DFT results

ωB97M-V/SMD//B3LYP-D4 run on acid hydrolysis of the Si–N bond of Si(NH2)2-NH in the Si(NH2)2NH(SiH2NH)3 ring (silicon nitride cluster model) with H3O⁺ in aqueous solution, with 3 extra explicit water molecules and 1 M etchant, via an associative route (remark: this method missed its lab check; probably overstates the barrier, as another protonated group would leave first; ωB97M-V's Si-N barriers are far below those from measured etch rates) finished: Gibbs energy barrier at 25 °C (largest rise from the reactants or any minimum reached first, even off the path) = 69.4 kJ/mol, log10 of the Eyring rate per bond in s⁻¹ (25 °C, 1 mol/L of etchant) = 0.6
HISS run on O-site N near the a-Al2O3/a-InGa3Zn2O8 interface, 2.5 Å deep in the a-InGa3Zn2O8 layer measured from interface 1, bonded to 2 Ga and 2 Zn (remark: one site in one model; a metastable level in HSE06; includes a wider rearrangement of the stack; not converged with the cell's size; an unsure charge correction; the same calculation in HSE06 missed its lab check) finished: transition level above valence band of amorphous InGa3Zn2O8 (+3/+2) = 2.47 eV
HSE06 run on an O vacancy with added F near the interface of GeO2 on Ge(001), 0.4 Å into the amorphous GeO2 from interface 1 (remark: one site in one model; this method missed its lab check) finished: isotropic Ge-73 hyperfine coupling of the atom with the most spin (charge state 0) = -297.2 MHz
PW6B95-D3(BJ)//ωB97X-D3(BJ) run on ligand-exchange reaction SiH3N(CH3)2(g) + In(CH3)3(g) → SiH2(CH3)(N(CH3)2)(g) + InH(CH3)2(g) (remark: not checked against measurements) finished: activation enthalpy at 298 K (from separated reactants, singlet path) = 77.7 kJ/mol
HSE06 ΔSCF on r2SCAN+rVV10 geometries run on clean (10-10) surface of AlN, F atom (bonded to 2 Al of the surface) of reacted F2 (split into 2 × F (on Al)), surface concentration Γ = 1.08 nm⁻² (remark: not checked against measurements; other products may be lower) finished: core-level F 1s binding-energy shift (relative to F bonded to F in gaseous F2) = -5.20 eV
rev-vdW-DF2 run on subsurface S interstitial at the Si-terminated PtSi(011) surface, axis convention b < a < c, θ(S) = 1.3 nm⁻², preferred site 0–2.37 Å deep (remark: a host atom moved far off its site; metastable, as a structure with a displaced host atom lies lower) finished: vibrational frequency of S in the fixed host (lowest of three modes) = 299 cm⁻¹, vibrational frequency of S in the fixed host (middle of three modes) = 345 cm⁻¹, vibrational frequency of S in the fixed host (highest of three modes) = 369 cm⁻¹
r2SCAN+rVV10//rev-vdW-DF2 run on reaction Ru(acac)3* → Ru(acac)2* + acac* on Al-terminated RuAl(100) precovered with 14.9 Al per nm², 1.61 nm² cell, acac: acetylacetonate (remark: the same calculation in rev-vdW-DF2 missed its lab check on clean surfaces' barriers; the layer is metastable) finished: activation barrier from the adsorbed reactant = 0.36 eV, energy of the transition state relative to the gas-phase reactant = -3.72 eV
HSE06 on r2SCAN geometries run on amorphous In-Ga oxide (In:Ga = 1:1), In atom (bonded to 6 O; 3.51 Å from the defect) at an O vacancy (charge +2; the missing O was bonded to 3 In; nearest metals In at 2.7 Å, In at 2.7 Å, Ga at 2.8 Å, In at 2.9 Å and In at 3.2 Å) (remark: such values missed their lab check, which had only other elements; a learned potential made the glass) finished: quadrupole coupling C_Q of ¹¹⁵In = 267 MHz
LAK on r2SCAN geometries run on amorphous Ga-Zn-O with Ga:Zn = 5:1, Ga atom (bonded to 4 O; to 5 O without the defect; 2.38 Å from the defect) at an O vacancy (charge +2; the missing O was bonded to 3 Ga; nearest metals Ga at 2.2 Å, Ga at 2.3 Å, Ga at 2.4 Å, Ga at 2.9 Å and Ga at 3.3 Å) (remark: such values missed their lab check; a learned potential made the glass) finished: quadrupole coupling C_Q of ⁷¹Ga = 15.0 MHz
r2SCAN with a full core hole run on amorphous InGaZnO4 of low density (5.53 g/cm³), O atom (neighbours Ga at 1.83 Å (which has 4 O), Ga at 1.85 Å (4 O), Zn at 2.06 Å (4 O)), defect-free, quenched sample 8, 1 eV broadening, energy scale calibrated to ZnO's measured peak (remark: such values missed their lab check; a learned potential made the glass) finished: onset of the O K-edge absorption (where the cross-section reaches 0.25 Mb) = 532.47 eV, centroid of the O K-edge absorption (over 528 to 548 eV) = 538.74 eV, peak energy of the O K-edge absorption (1st of 3 peaks) = 534.5 eV, peak energy of the O K-edge absorption (2nd of 3 peaks) = 537.7 eV, peak energy of the O K-edge absorption (3rd of 3 peaks) = 543.2 eV
HSE06 run on O vacancy near the interface of m-ZrO2(001) on a-SiO2, 3.5 Å into monoclinic ZrO2 from interface 2, site bonded to 3 Zr (remark: one site in one model; a nearby site is lower; a lower state of another sort isn't counted; this method missed its lab check) finished: transition level above valence band of monoclinic ZrO2 (+1/0) = 4.09 eV, transition level below conduction band of monoclinic ZrO2 (+1/0) = 1.11 eV, transition level above valence band of amorphous SiO2 (+1/0) = 4.71 eV, transition level below conduction band of amorphous SiO2 (+1/0) = 2.77 eV
PBEsol run on anatase TiO2 co-doped with 4 Zn and 8 Ta on Ti sites per 12 formula units, most stable ordering identified (P-1), optimized at zero stress, undistorted anatase axes labeled so that a ≤ b, single-domain state at 0 K and fixed strain (remark: the same calculation in r2SCAN+rVV10 missed its lab check) finished: mean static permittivity = 21.6, static permittivity along a = 19.7, static permittivity along b = 26.7, static permittivity along c = 18.5